DFT results

Q: What does r2SCAN give for amorphous Zr63Ni22N10Cu5 (remark: a learned potential made the glass)?
A: The density is 6.954 g/cm³, the mean coordination is 11.6, the mean bond length is 2.946 Å and the formation energy is -0.461 eV/atom.

Q: What does r²SCAN+rVV10 give for melt-quenched amorphous germanium niobium titanium tellurium oxide (Nb/(Ge+Nb+Ti+Te) = 0.26, Ti/(Ge+Nb+Ti+Te) = 0.22, Te/(Ge+Nb+Ti+Te) = 0.19) (remark: a learned potential made the glass)?
A: The density is 4.370 g/cm³, the Young's modulus is 69.5 GPa, the mean coordination of the cations is 4.76, the mean bond length is 1.881 Å and the formation energy is -2.26 eV/atom.

Q: What does r²SCAN+rVV10 give for amorphous Ga87Sn13 oxide (remark: a learned potential made the glass)?
A: The density is 5.510 g/cm³, the Young's modulus is 119 GPa, the mean coordination of the cations is 4.78, the mean bond length is 1.921 Å and the formation energy is -1.97 eV/atom.

Task: estimate the r²SCAN+rVV10 result for melt-quenched amorphous lanthanum titanium oxide (Ti/(La+Ti) = 0.5) (remark: a learned potential made the glass).
Answer: density 5.228 g/cm³, Young's modulus 93.5 GPa, mean coordination of the cations 6.31, mean bond length 2.258 Å and formation energy -3.60 eV/atom

Q: What does r²SCAN+rVV10 give for melt-quenched amorphous zirconium aluminum titanium oxide (Al/(Zr+Al+Ti) = 0.37, Ti/(Zr+Al+Ti) = 0.05) (remark: a learned potential made the glass)?
A: The density is 4.696 g/cm³, the Young's modulus is 139 GPa, the mean coordination of the cations is 5.76, the mean bond length is 2.025 Å and the formation energy is -3.48 eV/atom.

Q: What does r²SCAN+rVV10 give for melt-quenched amorphous hafnium strontium oxide (Sr/(Hf+Sr) = 0.33) (remark: a learned potential made the glass)?
A: The density is 7.688 g/cm³, the Young's modulus is 106 GPa, the mean coordination of the cations is 6.31, the mean bond length is 2.269 Å and the formation energy is -3.62 eV/atom.

Task: estimate the r2SCAN result for a-W-Al-Si (25 at.% Al and 18 at.% Si, balance W) (remark: a learned potential made the glass).
Answer: density 12.65 g/cm³, mean coordination 12.2, mean bond length 2.788 Å and formation energy 0.124 eV/atom

Q: What does r²SCAN+rVV10 give for melt-quenched amorphous Se-Te-Ge (29 at.% Te and 23 at.% Ge, balance Se) (remark: a learned potential made the glass)?
A: The density is 4.654 g/cm³, the Young's modulus is 15.3 GPa, the mean coordination is 2.49, the mean bond length is 2.483 Å and the formation energy is -0.0879 eV/atom.

Task: estimate the r²SCAN+rVV10 result for melt-quenched amorphous indium silicon tungsten oxide (Si/(In+Si+W) = 0.3, W/(In+Si+W) = 0.13) (remark: a learned potential made the glass).
Answer: density 5.561 g/cm³, Young's modulus 76.8 GPa, mean coordination of the cations 5.05, mean bond length 1.981 Å and formation energy -2.22 eV/atom

Task: estimate the r2SCAN result for amorphous Co73B22Sc5 (remark: a learned potential made the glass).
Answer: density 7.801 g/cm³, mean coordination 12.0, mean bond length 2.424 Å and formation energy -0.0223 eV/atom

Q: What does r²SCAN+rVV10 give for amorphous Al65Hf35 oxide (remark: a learned potential made the glass)?
A: The density is 5.863 g/cm³, the Young's modulus is 147 GPa, the mean coordination of the cations is 5.20, the mean bond length is 1.933 Å and the formation energy is -3.40 eV/atom.

Task: estimate the r²SCAN+rVV10 result for amorphous Si79Na21 oxide (remark: a learned potential made the glass).
Answer: density 2.318 g/cm³, Young's modulus 58.4 GPa, mean coordination of the cations 4.23, mean bond length 1.834 Å and formation energy -2.88 eV/atom